First-principles data

At the HSE06 level, niobium incorporated on the zirconium sublattice complexed with hydrogen in an interstitial position in monoclinic ZrO₂ (space group P2₁/c, no. 14) (charge +1, spin 1/2, about C1 symmetry, nucleus: Zr with 7 O at 2.05 to 2.28 Å, 3.43 Å from the atom with the most spin) (remark: hardly checked against measurements for such a metal; the isotropic part lacks core polarization) shows an axial ⁹¹Zr hyperfine coupling b (A∥ = a + 2b) of -0.37 MHz.